Relaxed structures from a DFT study of Ga on Al's site next to interstitial O in Al2O3 (R-3c)

They can include metastable forms and reference structures, such as a clean host or a free molecule. Learned potentials proposed many of the starting structures, and made any amorphous part.

A periodic cell (Al75GaO115, charge +1, net moment 1 μB), relaxed in HSE06:
191
Lattice="4.7529 10.9763 -4.3267 7.1293 -9.6043 -4.3267 -11.8822 -1.372 -4.3267" pbc="T T T"
O -0.731 -1.487 -11.887
O 1.649 0.115 -11.898
O -0.919 1.372 -11.897
Al -0.001 -0.004 -11.057
Al -0.003 -2.742 -10.568
Al -2.385 1.371 -10.579
Al 2.384 1.371 -10.581
O -1.659 2.867 -9.755
O 0.921 4.12 -9.752
O -1.67 5.395 -9.764
O -1.645 -5.377 -9.736
O -3.826 -4.119 -9.738
O 0.915 -4.112 -9.729
O -1.647 -2.854 -9.729
O 3.092 -2.849 -9.735
O -4.022 -1.258 -9.733
O 0.723 -1.255 -9.733
O 5.476 -1.252 -9.737
O -1.454 0.011 -9.725
O 3.298 0.003 -9.736
O -4.028 1.261 -9.732
O 0.731 1.261 -9.742
O 5.481 1.262 -9.739
O 3.097 2.853 -9.725
O -3.844 4.113 -9.742
Al -0.007 2.745 -8.98
Al -4.749 -5.49 -8.901
Al 0.001 -5.484 -8.889
Al -2.372 -1.371 -8.893
Al 2.373 -1.37 -8.899
Al 7.126 -1.353 -8.891
Al -4.759 2.74 -8.891
Al 4.758 2.744 -8.901
Al -2.38 6.875 -8.901
Al -2.416 4.149 -8.452
Al -4.749 -8.23 -8.409
Al -2.374 -4.116 -8.414
Al 2.365 -4.111 -8.411
Al -4.741 0.002 -8.409
Al -0.005 0.014 -8.413
Al 4.762 -0.014 -8.427
Al 9.505 -0.002 -8.395
Al 2.373 4.125 -8.418
Al -4.762 8.231 -8.401
O -0.749 4.136 -7.663
O -0.92 -9.601 -7.571
O -3.1 -8.343 -7.572
O -0.727 -6.752 -7.571
O -5.48 -6.749 -7.577
O -3.297 -5.487 -7.577
O 1.455 -5.489 -7.57
O -5.479 -4.229 -7.581
O -0.728 -4.231 -7.569
O 4.023 -4.226 -7.573
O -3.093 -2.63 -7.571
O 1.645 -2.633 -7.563
O 6.403 -2.629 -7.576
O -5.644 -1.388 -7.578
O -0.912 -1.357 -7.557
O 3.834 -1.377 -7.573
O 8.584 -1.369 -7.563
O -3.093 -0.107 -7.567
O 1.662 -0.116 -7.593
O 6.401 -0.111 -7.57
O -5.461 1.488 -7.563
O -0.736 1.545 -7.582
O 4.048 1.48 -7.589
O 8.777 1.485 -7.562
O 6.206 2.742 -7.568
O -3.297 2.761 -7.586
O 1.422 2.754 -7.558
O -5.486 4.004 -7.57
O 4.013 3.989 -7.561
O 8.776 4.002 -7.576
O -7.86 5.593 -7.567
O -3.119 5.619 -7.581
O 1.644 5.618 -7.589
O -5.681 6.859 -7.565
O -0.939 6.908 -7.586
O -3.115 8.134 -7.575
Al -7.132 -6.859 -6.751
Al 2.436 1.363 -6.81
Al -2.377 -6.856 -6.736
Al 2.379 -6.857 -6.728
Al -4.74 -2.752 -6.738
Al -0.005 -2.754 -6.726
Al 4.761 -2.748 -6.735
Al 9.505 -2.745 -6.73
Al -7.087 1.405 -6.697
Al -2.387 1.382 -6.739
Al 7.128 1.372 -6.728
Al -4.763 5.492 -6.73
Al 4.752 5.469 -6.722
Al 0.004 5.615 -6.744
Al -2.373 9.61 -6.734
Al -0.137 3.024 -6.446
Al -4.762 -5.481 -6.262
Al 4.752 -5.491 -6.251
Al -2.378 -1.374 -6.252
Al 2.384 -1.403 -6.25
Al 7.142 -1.374 -6.252
Al -2.402 6.879 -6.254
Al 2.374 -9.598 -6.247
Al -0.001 -5.5 -6.25
Al -7.099 -1.373 -6.231
Al 4.753 2.739 -6.249
Al -9.503 2.752 -6.24
Al -4.738 2.758 -6.248
Al 7.12 6.849 -6.25
Al 2.388 6.865 -6.248
O 0.905 0.946 -5.54
O -1.715 2.697 -5.474
O 0.716 4.355 -5.463
O 3.105 -8.121 -5.406
O 0.92 -6.865 -5.407
O 5.674 -6.865 -5.41
O -1.652 -5.604 -5.409
O 3.107 -5.607 -5.411
O 7.856 -5.604 -5.409
O -8.783 -4.006 -5.41
O -4.031 -4.002 -5.417
O 0.73 -4.035 -5.399
O 5.485 -4.012 -5.417
O -1.456 -2.753 -5.405
O 3.304 -2.757 -5.407
O -6.203 -2.74 -5.413
O -8.775 -1.478 -5.422
O -4.02 -1.48 -5.408
O 0.73 -1.547 -5.384
O 5.494 -1.5 -5.415
O -6.384 0.118 -5.389
O -1.644 0.109 -5.385
O 3.133 0.094 -5.425
O -8.577 1.369 -5.414
O -3.823 1.375 -5.406
O 5.671 1.371 -5.407
O -6.391 2.639 -5.404
O 3.031 2.603 -5.434
O -4.035 4.243 -5.408
O 5.468 4.213 -5.401
O -1.47 5.52 -5.418
O 3.294 5.482 -5.408
O 5.475 6.738 -5.404
O 0.727 6.803 -5.421
O 3.098 8.336 -5.392
O 0.917 9.614 -5.401
O 0.42 2.063 -5.065
Al 4.747 -8.233 -4.561
Al -2.389 -4.119 -4.573
Al 2.386 -4.132 -4.567
Al -9.496 0.002 -4.559
Al -4.745 0.004 -4.559
Al 4.802 -0.031 -4.576
Al 2.355 4.133 -4.582
Al -2.396 4.15 -4.561
Al 4.747 8.218 -4.553
Al -0.096 -0.207 -4.443
Al 2.374 -6.868 -4.085
Al 0.009 -2.831 -4.077
Al 4.754 -2.753 -4.089
Al -4.75 -2.721 -4.098
Al -7.12 1.371 -4.073
Al -2.391 1.369 -4.075
Al -0.006 5.509 -4.098
Al 4.747 5.482 -4.08
Ga 2.493 1.327 -3.911
O 3.828 -4.122 -3.254
O 4.027 -1.255 -3.251
O -0.917 4.103 -3.269
O 3.828 4.098 -3.253
O 1.645 5.378 -3.254
O 1.646 -5.39 -3.24
O -0.926 -4.147 -3.237
O -3.107 -2.856 -3.248
O 1.651 -2.878 -3.234
O -0.742 -1.35 -3.198
O -5.479 -1.252 -3.245
O 1.417 -0.059 -3.214
O -3.298 -0.007 -3.238
O -0.767 1.187 -3.185
O -5.473 1.267 -3.24
O 4.16 1.258 -3.204
O -3.101 2.859 -3.247
O 1.639 2.875 -3.221
Al -2.402 -1.388 -2.378
Al 2.389 -1.408 -2.381
Al -0.025 2.729 -2.39
Al -0.012 -0.013 -1.848
O 0.92 -1.384 -1.058
O -1.657 -0.127 -1.054
O 0.735 1.481 -1.076

A periodic cell (Al75GaO115), relaxed in HSE06:
191
Lattice="4.7529 10.9763 -4.3267 7.1293 -9.6043 -4.3267 -11.8822 -1.372 -4.3267" pbc="T T T"
O -0.729 -1.485 -11.904
O 1.648 0.113 -11.906
O -0.919 1.373 -11.898
Al -0.001 -0.006 -11.06
Al -0.002 -2.746 -10.581
Al -2.378 1.373 -10.576
Al 2.379 1.366 -10.58
O 0.722 -1.268 -9.756
O 3.309 -0.009 -9.756
O -1.644 -5.368 -9.725
O -3.829 -4.112 -9.728
O 0.918 -4.117 -9.738
O -1.647 -2.853 -9.732
O 3.101 -2.86 -9.747
O -4.023 -1.259 -9.735
O 5.483 -1.259 -9.741
O -1.455 -0.001 -9.738
O -4.024 1.262 -9.733
O 0.729 1.258 -9.74
O 5.484 1.258 -9.741
O 3.098 2.846 -9.727
O -1.655 2.867 -9.746
O -3.836 4.118 -9.737
O 0.916 4.11 -9.729
O -1.657 5.384 -9.738
Al -4.756 -5.481 -8.886
Al 0.004 -5.485 -8.888
Al -2.373 -1.369 -8.893
Al 2.378 -1.387 -8.921
Al 7.13 -1.358 -8.892
Al -4.753 2.744 -8.892
Al -0.011 2.736 -8.912
Al 4.755 2.736 -8.897
Al -2.381 6.867 -8.898
Al -4.752 -8.223 -8.405
Al -2.376 -4.117 -8.409
Al 2.374 -4.125 -8.415
Al -4.749 0.001 -8.411
Al 0.002 0.006 -8.415
Al 4.759 -0.018 -8.427
Al 9.506 0.003 -8.41
Al -2.388 4.129 -8.423
Al 2.369 4.107 -8.404
Al -4.758 8.234 -8.418
O 1.701 -0.17 -7.67
O -0.921 -9.605 -7.574
O -3.103 -8.344 -7.568
O -0.729 -6.754 -7.566
O -5.484 -6.746 -7.562
O -3.298 -5.486 -7.562
O 1.455 -5.497 -7.573
O -5.484 -4.229 -7.572
O -0.728 -4.236 -7.57
O 4.026 -4.232 -7.572
O 1.651 -2.659 -7.575
O -3.099 -2.633 -7.571
O 6.408 -2.628 -7.57
O -5.659 -1.382 -7.576
O -0.911 -1.367 -7.562
O 3.849 -1.396 -7.584
O 8.586 -1.361 -7.566
O -3.102 -0.113 -7.571
O 6.403 -0.111 -7.573
O -5.47 1.488 -7.568
O -0.77 1.525 -7.618
O 4.042 1.474 -7.593
O 8.778 1.486 -7.568
O 6.209 2.74 -7.57
O -3.303 2.755 -7.578
O -5.481 4.008 -7.572
O 4.023 3.995 -7.572
O 8.777 4.003 -7.572
O -0.733 4.056 -7.585
O -7.856 5.603 -7.57
O -3.109 5.607 -7.577
O 1.646 5.606 -7.578
O -5.675 6.86 -7.579
O -0.929 6.881 -7.579
O -3.108 8.126 -7.582
O 1.438 2.733 -7.548
Al 2.415 1.32 -6.793
Al -7.133 -6.86 -6.733
Al -2.38 -6.862 -6.724
Al 2.379 -6.863 -6.728
Al 0.003 -2.766 -6.729
Al 4.763 -2.751 -6.733
Al -4.75 -2.75 -6.734
Al 9.508 -2.73 -6.728
Al -7.104 1.401 -6.708
Al -2.384 1.378 -6.735
Al 7.131 1.371 -6.729
Al -4.757 5.491 -6.734
Al 4.754 5.476 -6.726
Al 0.003 5.552 -6.729
Al -2.375 9.606 -6.737
Al 2.376 -9.602 -6.251
Al 4.751 -5.49 -6.25
Al -2.381 -1.38 -6.251
Al 2.384 -1.402 -6.263
Al 4.757 2.742 -6.25
Al -0.069 2.891 -6.293
Al -2.384 6.867 -6.255
Al 7.125 6.854 -6.251
Al -4.759 -5.491 -6.247
Al -0.004 -5.509 -6.247
Al -7.114 -1.371 -6.243
Al 7.136 -1.372 -6.249
Al -9.508 2.769 -6.22
Al -4.743 2.751 -6.249
Al 2.381 6.864 -6.25
O 0.835 0.798 -5.851
O 3.107 -8.123 -5.406
O 0.922 -6.873 -5.408
O 5.672 -6.855 -5.4
O -1.654 -5.612 -5.406
O 3.105 -5.607 -5.408
O 7.849 -5.587 -5.379
O 0.725 -4.053 -5.4
O -8.781 -4.002 -5.414
O -4.032 -4.007 -5.41
O 5.482 -4.009 -5.41
O -1.464 -2.764 -5.412
O 3.303 -2.759 -5.409
O -6.21 -2.743 -5.413
O 0.734 -1.593 -5.398
O -8.783 -1.475 -5.427
O -4.028 -1.488 -5.41
O 5.491 -1.494 -5.409
O -6.392 0.115 -5.396
O -1.676 0.1 -5.39
O 3.144 0.092 -5.441
O -8.573 1.379 -5.398
O -3.837 1.373 -5.408
O 5.679 1.371 -5.409
O -6.394 2.638 -5.404
O 3.098 2.64 -5.435
O -1.696 2.659 -5.435
O -4.031 4.235 -5.408
O 5.481 4.225 -5.408
O 0.726 4.334 -5.423
O -1.465 5.509 -5.408
O 3.301 5.493 -5.408
O 5.479 6.746 -5.408
O 0.727 6.793 -5.418
O 3.102 8.342 -5.407
O 0.92 9.611 -5.407
O 0.746 1.932 -4.992
Al 4.752 -8.232 -4.563
Al -2.386 -4.126 -4.57
Al 2.379 -4.131 -4.568
Al -9.502 0.006 -4.564
Al -4.748 0.001 -4.564
Al 4.773 -0.014 -4.579
Al -2.385 4.129 -4.565
Al 2.372 4.14 -4.565
Al 4.75 8.231 -4.568
Al -0.054 -0.137 -4.546
Al 2.376 -6.868 -4.085
Al 0.003 -2.804 -4.088
Al -4.753 -2.735 -4.093
Al 4.749 -2.748 -4.089
Al -7.125 1.37 -4.078
Al -2.38 1.373 -4.081
Al 0.004 5.507 -4.087
Al 4.755 5.491 -4.084
Ga 2.42 1.408 -3.968
O -3.106 -2.858 -3.25
O 4.021 -1.255 -3.252
O 1.413 -0.042 -3.265
O -0.918 4.114 -3.253
O 1.65 -5.389 -3.24
O -0.925 -4.137 -3.241
O 3.831 -4.12 -3.247
O 1.649 -2.876 -3.24
O -5.481 -1.26 -3.248
O -0.74 -1.308 -3.242
O -3.305 -0.004 -3.242
O -0.776 1.222 -3.185
O -5.479 1.262 -3.241
O 4.112 1.266 -3.216
O -3.106 2.858 -3.243
O 3.842 4.123 -3.244
O 1.653 5.412 -3.243
O 1.66 2.955 -3.147
Al -2.39 -1.38 -2.399
Al 2.375 -1.389 -2.405
Al -0.019 2.743 -2.388
Al -0.019 0.001 -1.905
O 0.918 -1.372 -1.085
O -1.656 -0.122 -1.067
O 0.732 1.485 -1.083

A periodic cell (Al75GaO115, charge -2), relaxed in HSE06:
191
Lattice="4.7529 10.9763 -4.3267 7.1293 -9.6043 -4.3267 -11.8822 -1.372 -4.3267" pbc="T T T"
O -0.732 -1.49 -11.899
O 1.637 0.078 -11.885
O -0.972 1.336 -11.899
Al -0.002 -0.01 -11.051
Al 0.001 -2.75 -10.576
Al -2.378 1.361 -10.574
Al 2.325 1.351 -10.595
O 3.118 2.863 -9.802
O -1.613 -5.337 -9.73
O -3.822 -4.122 -9.73
O 0.934 -4.112 -9.734
O -1.643 -2.847 -9.737
O 3.104 -2.849 -9.74
O -4.004 -1.274 -9.746
O 0.72 -1.281 -9.728
O 5.479 -1.251 -9.749
O -1.467 -0.013 -9.736
O 3.293 0.002 -9.738
O 0.705 1.21 -9.682
O -4.017 1.253 -9.734
O 5.479 1.27 -9.739
O -1.652 2.848 -9.738
O -3.834 4.108 -9.73
O 0.886 4.133 -9.672
O -1.647 5.372 -9.738
Al -4.742 -5.504 -8.896
Al -2.366 -1.378 -8.89
Al 2.37 -1.358 -8.892
Al 7.122 -1.367 -8.902
Al -4.75 2.73 -8.893
Al 0.01 2.741 -8.89
Al 4.736 2.757 -8.9
Al -2.374 6.853 -8.9
O -1.766 -7.693 -8.779
Al 0.038 -5.46 -8.834
Al 2.361 4.134 -8.504
Al -4.794 -8.268 -8.393
Al -2.347 -4.118 -8.417
Al 2.396 -4.088 -8.416
Al -4.745 -0.033 -8.425
Al 0.004 0.01 -8.398
Al 4.742 0.012 -8.418
Al 9.505 -0.008 -8.412
Al -2.375 4.11 -8.412
Al -4.755 8.252 -8.41
O -0.925 -9.623 -7.581
O -5.496 -6.751 -7.577
O -3.261 -5.524 -7.589
O 1.535 -5.43 -7.563
O -5.452 -4.257 -7.576
O -0.706 -4.177 -7.559
O 4.027 -4.211 -7.577
O -3.071 -2.645 -7.564
O 1.656 -2.62 -7.566
O 6.406 -2.63 -7.583
O -5.58 -1.442 -7.584
O -0.917 -1.354 -7.559
O 3.847 -1.383 -7.595
O 8.59 -1.374 -7.572
O -3.101 -0.115 -7.568
O 1.654 -0.119 -7.573
O 6.403 -0.118 -7.589
O -5.465 1.472 -7.583
O -0.753 1.491 -7.58
O 4.017 1.493 -7.577
O 8.759 1.471 -7.581
O -3.306 2.743 -7.571
O 1.464 2.748 -7.578
O 6.211 2.745 -7.573
O -5.488 3.994 -7.566
O -0.751 4.005 -7.561
O 4.019 4.007 -7.587
O 8.768 4.002 -7.563
O -7.849 5.603 -7.574
O -3.107 5.596 -7.575
O 1.653 5.624 -7.571
O -5.67 6.854 -7.574
O -0.921 6.863 -7.582
O -3.101 8.112 -7.574
O -3.359 -8.441 -7.351
O -0.493 -6.614 -7.382
Al -2.273 -7.003 -7.061
Al -7.127 1.304 -6.812
Al -7.123 -6.865 -6.722
Al 2.373 -6.832 -6.719
Al -4.715 -2.783 -6.732
Al 9.515 -2.774 -6.731
Al 0.008 -2.715 -6.721
Al 4.763 -2.743 -6.741
Al -2.381 1.378 -6.729
Al 7.125 1.367 -6.743
Al -4.753 5.485 -6.733
Al 0.003 5.49 -6.745
Al 4.737 5.484 -6.732
Al -2.391 9.608 -6.737
Al 2.363 1.373 -6.65
Al 2.374 -9.596 -6.252
Al 4.741 -5.478 -6.253
Al -7.084 -1.406 -6.302
Al 2.384 -1.369 -6.259
Al 7.161 -1.386 -6.266
O -8.847 0.846 -6.302
Al 4.746 2.74 -6.261
Al 0.003 2.753 -6.257
Al -2.378 6.867 -6.257
Al 2.37 6.862 -6.252
Al -4.711 -5.532 -6.241
Al -2.374 -1.362 -6.241
Al -4.781 2.741 -6.245
Al 7.124 6.847 -6.241
Al 0.006 -5.437 -6.146
Al -9.437 2.629 -6.086
O 3.139 0.07 -5.47
O 5.717 1.349 -5.467
O 0.877 1.359 -5.471
O 0.706 4.279 -5.459
O 3.104 -8.119 -5.408
O 5.643 -6.864 -5.407
O 0.962 -6.835 -5.355
O 3.116 -5.588 -5.393
O 7.818 -5.61 -5.418
O -1.627 -5.549 -5.354
O -8.777 -4.031 -5.403
O -4.012 -4.005 -5.416
O 0.749 -3.969 -5.38
O 5.484 -4.008 -5.408
O -6.193 -2.76 -5.413
O -1.447 -2.723 -5.393
O 3.311 -2.749 -5.414
O -8.749 -1.537 -5.42
O -4.022 -1.479 -5.398
O 0.734 -1.472 -5.399
O 5.513 -1.516 -5.434
O -6.444 0.122 -5.414
O -1.659 0.12 -5.4
O -3.853 1.374 -5.407
O -6.456 2.613 -5.4
O -1.661 2.638 -5.405
O 3.118 2.659 -5.393
O -4.027 4.226 -5.42
O 5.485 4.221 -5.412
O -1.471 5.504 -5.412
O 3.298 5.497 -5.413
O 5.482 6.742 -5.4
O 0.717 6.775 -5.425
O 3.1 8.346 -5.405
O 0.916 9.608 -5.414
Al 4.774 -0.049 -4.672
Al -9.436 0.1 -4.713
Al 4.734 -8.243 -4.564
Al -2.368 -4.108 -4.556
Al 2.394 -4.104 -4.552
Al -4.783 0.005 -4.572
Al 0.024 0.038 -4.577
Al -2.381 4.125 -4.571
Al 4.755 8.228 -4.562
Al 2.337 4.148 -4.549
Al 2.373 -6.857 -4.073
Al 4.776 -2.771 -4.086
Al -4.752 -2.74 -4.094
Al 0.006 -2.721 -4.072
Al -2.383 1.373 -4.085
Al 0.003 5.493 -4.095
Al 4.743 5.481 -4.086
Al -7.143 1.446 -4
Ga 2.465 1.479 -3.771
O 4.303 1.131 -3.424
O 1.407 2.994 -3.423
O -5.489 -1.254 -3.253
O 4.047 -1.311 -3.254
O 1.641 5.422 -3.269
O 1.649 -5.369 -3.23
O -0.909 -4.088 -3.222
O 3.836 -4.126 -3.241
O 1.658 -2.855 -3.235
O -3.106 -2.84 -3.248
O -0.728 -1.249 -3.237
O -3.307 0.005 -3.243
O 1.451 -0.028 -3.22
O -5.477 1.272 -3.233
O -0.743 1.258 -3.238
O -3.113 2.858 -3.244
O -0.969 4.146 -3.247
O 3.833 4.128 -3.249
Al -2.379 -1.365 -2.404
Al 2.404 -1.394 -2.388
Al -0.049 2.775 -2.41
Al -0.004 -0.001 -1.912
O 0.918 -1.383 -1.078
O -1.658 -0.117 -1.081
O 0.695 1.486 -1.071

A periodic cell (Al75GaO115, charge +1, net moment 1 μB), relaxed in DD-r2SCAN (32.2% exact exchange):
191
Lattice="4.7188 10.8976 -4.2966 7.0782 -9.5354 -4.2966 -11.797 -1.3622 -4.2966" pbc="T T T"
O -0.725 -1.476 -11.804
O 1.638 0.112 -11.815
O -0.911 1.361 -11.814
Al 0 -0.005 -10.979
Al -0.002 -2.723 -10.495
Al -2.367 1.361 -10.506
Al 2.367 1.361 -10.508
O -1.632 -5.341 -9.668
O -3.798 -4.09 -9.67
O 0.908 -4.083 -9.661
O -1.634 -2.834 -9.661
O 3.071 -2.828 -9.667
O -3.992 -1.25 -9.665
O 0.719 -1.247 -9.664
O 5.438 -1.245 -9.669
O -1.443 0.011 -9.656
O 3.274 0.002 -9.667
O -3.998 1.252 -9.664
O 0.727 1.252 -9.672
O 5.443 1.253 -9.671
O -1.645 2.845 -9.687
O 3.076 2.831 -9.656
O -3.816 4.083 -9.675
O 0.914 4.089 -9.683
O -1.657 5.356 -9.696
Al -0.006 2.725 -8.915
Al -4.714 -5.451 -8.838
Al 0.002 -5.446 -8.827
Al -2.355 -1.362 -8.83
Al 2.357 -1.361 -8.836
Al 7.076 -1.344 -8.828
Al -4.724 2.72 -8.828
Al 4.725 2.724 -8.838
Al -2.362 6.825 -8.838
Al -4.714 -8.172 -8.35
Al -2.356 -4.087 -8.356
Al 2.35 -4.083 -8.353
Al -4.707 0.001 -8.351
Al -0.004 0.013 -8.355
Al 4.729 -0.014 -8.369
Al -2.399 4.119 -8.394
Al 2.356 4.095 -8.359
Al 9.437 -0.003 -8.337
Al -4.727 8.171 -8.343
O -0.744 4.108 -7.611
O -0.912 -9.533 -7.517
O -3.078 -8.283 -7.518
O -5.44 -6.702 -7.524
O -0.721 -6.705 -7.518
O -3.272 -5.448 -7.524
O 1.446 -5.45 -7.517
O -5.439 -4.199 -7.528
O -0.723 -4.201 -7.515
O 3.995 -4.196 -7.521
O -3.07 -2.612 -7.518
O 1.634 -2.616 -7.51
O 6.358 -2.612 -7.523
O -5.602 -1.378 -7.525
O 3.808 -1.368 -7.52
O 8.524 -1.361 -7.51
O -0.904 -1.348 -7.503
O -3.071 -0.105 -7.514
O 1.65 -0.115 -7.538
O 6.356 -0.11 -7.517
O -5.421 1.476 -7.51
O -0.73 1.533 -7.526
O 4.019 1.468 -7.535
O 8.715 1.473 -7.509
O -3.273 2.741 -7.534
O 1.412 2.734 -7.502
O 6.163 2.722 -7.515
O -5.447 3.976 -7.517
O 3.984 3.96 -7.508
O 8.714 3.973 -7.523
O -7.803 5.552 -7.514
O -3.097 5.577 -7.528
O 1.633 5.577 -7.535
O -5.639 6.809 -7.512
O -0.931 6.858 -7.533
O -3.092 8.076 -7.522
Al 2.42 1.352 -6.763
Al -7.08 -6.81 -6.704
Al -2.359 -6.807 -6.688
Al 2.362 -6.808 -6.68
Al -4.705 -2.733 -6.69
Al -0.003 -2.735 -6.678
Al 4.728 -2.729 -6.687
Al 9.438 -2.726 -6.682
Al -2.37 1.373 -6.69
Al 7.078 1.361 -6.68
Al 4.719 5.429 -6.674
Al -4.728 5.452 -6.681
Al 0.005 5.574 -6.696
Al -2.355 9.541 -6.686
Al -7.036 1.392 -6.65
Al -0.143 3.004 -6.401
Al 2.358 -9.53 -6.204
Al -0.001 -5.461 -6.207
Al 4.719 -5.453 -6.208
Al -4.727 -5.442 -6.218
Al -7.047 -1.364 -6.189
Al -2.359 -1.365 -6.209
Al 2.369 -1.393 -6.206
Al 7.091 -1.365 -6.209
Al -9.434 2.73 -6.198
Al -4.704 2.737 -6.205
Al 4.719 2.718 -6.205
Al -2.384 6.829 -6.211
Al 2.372 6.815 -6.205
Al 7.07 6.799 -6.207
O 0.902 0.942 -5.494
O 3.084 -8.064 -5.368
O 0.914 -6.816 -5.369
O 5.634 -6.817 -5.372
O -1.638 -5.564 -5.371
O 3.086 -5.567 -5.373
O 7.801 -5.565 -5.371
O -8.718 -3.979 -5.372
O -4 -3.975 -5.378
O 0.726 -4.006 -5.362
O 5.448 -3.986 -5.379
O -6.158 -2.72 -5.375
O -1.445 -2.734 -5.366
O 3.281 -2.738 -5.369
O -8.711 -1.467 -5.383
O -3.99 -1.469 -5.37
O 5.456 -1.489 -5.376
O -6.337 0.116 -5.351
O 3.113 0.091 -5.383
O -8.515 1.358 -5.375
O -3.797 1.364 -5.368
O 5.63 1.36 -5.369
O -6.345 2.62 -5.366
O 3.008 2.583 -5.395
O -1.703 2.678 -5.435
O -4.007 4.211 -5.37
O 5.43 4.181 -5.363
O 0.711 4.32 -5.425
O 3.271 5.442 -5.37
O -1.459 5.479 -5.38
O 5.437 6.689 -5.366
O 0.723 6.753 -5.382
O 3.077 8.274 -5.354
O 0.911 9.544 -5.363
O 0.727 -1.534 -5.346
O -1.629 0.107 -5.348
O 0.419 2.046 -5.03
Al 4.714 -8.175 -4.528
Al -2.371 -4.09 -4.54
Al 2.37 -4.103 -4.534
Al -9.427 0.001 -4.526
Al -4.71 0.003 -4.526
Al 4.769 -0.032 -4.543
Al -2.379 4.118 -4.531
Al 2.339 4.103 -4.548
Al 4.714 8.158 -4.52
Al -0.094 -0.208 -4.409
Al 2.358 -6.819 -4.058
Al -4.715 -2.702 -4.07
Al 4.721 -2.735 -4.061
Al 4.714 5.442 -4.052
Al -0.006 5.468 -4.07
Al 0.01 -2.811 -4.049
Al -7.068 1.361 -4.046
Al -2.372 1.361 -4.048
Ga 2.476 1.315 -3.888
O 1.634 -5.353 -3.217
O -0.918 -4.118 -3.215
O 3.803 -4.093 -3.231
O 1.64 -2.858 -3.212
O -3.084 -2.835 -3.225
O -0.736 -1.342 -3.175
O -5.439 -1.244 -3.222
O 3.999 -1.248 -3.227
O 1.41 -0.058 -3.192
O -3.272 -0.007 -3.216
O -0.759 1.179 -3.166
O 4.128 1.249 -3.182
O -5.433 1.258 -3.217
O -3.079 2.837 -3.224
O 1.629 2.85 -3.199
O -0.908 4.072 -3.246
O 3.802 4.067 -3.23
O 1.634 5.338 -3.231
Al -2.384 -1.378 -2.36
Al 2.372 -1.398 -2.363
Al -0.022 2.709 -2.371
Al -0.01 -0.014 -1.836
O 0.731 1.468 -1.068
O 0.914 -1.375 -1.05
O -1.643 -0.126 -1.047
